(010) orthorhombic AlCoV surface (space group Cmcm, no. 63), spin polarisation off / DFT (PBEsol) / surface energy σ 2.2 J m-2
(013) orthorhombic In9Mg2Sr3 surface (space group Immm, no. 71) / r2SCAN meta-GGA / surface energy σ 0.6 J m-2
(131) orthorhombic SnRhMg3 surface (space group Cmcm, no. 63) / r2SCAN meta-GGA / surface energy σ 1.0 J m-2
(001) melilite-type ZnBa2Ge2O7 surface / r2SCAN meta-GGA / surface energy σ 0.9 J m-2
(110) cubic PdOsNb6 surface (space group Pm-3, no. 200) / r2SCAN meta-GGA / surface energy σ 2.8 J m-2
(10-10) rhombohedral SnNb2CP6O24 surface (space group R3, no. 146) / r2SCAN meta-GGA (remark: may be polar) / surface energy σ 1.0 J m-2
(21-30) hexagonal Y4PbN3 surface (space group P6_3/mmc, no. 194) / r2SCAN meta-GGA / surface energy σ 1.4 J m-2
(100) tetragonal ZnCa2AsN surface (space group P4/mmm, no. 123) / r²SCAN+rVV10 / surface energy σ 1.0 J m-2